Calculated properties

[r2SCAN+rVV10] anatase TiO2 with 1 Mg for Ti and 1 interstitial Mg in 16 formula units, lowest arrangement found, stress-free, space group Pmm2 (remark: not checked against measurements): average bond length at the Mg sites = 1.998 Å, length of the shortest bond to any magnesium atom = 1.932 Å, CN_eff(Mg) = 5.2, average bond length at the Ti sites = 1.946 Å, length of the shortest bond to any titanium atom = 1.836 Å, CN_eff(Ti) = 5.8
[r2SCAN+rVV10] a (110) superlattice of rock-salt MgO and BeO, 3 and 1 cation planes in turn, stress-free, space group Pm (remark: not checked against measurements): average bond length at the Mg sites = 2.084 Å, length of the shortest bond to any magnesium atom = 2.026 Å, CN_eff(Mg) = 5.9, max. Mg displacement from ideal site = 0.16 Å, average bond length at the Be sites = 1.583 Å, length of the shortest bond to any beryllium atom = 1.575 Å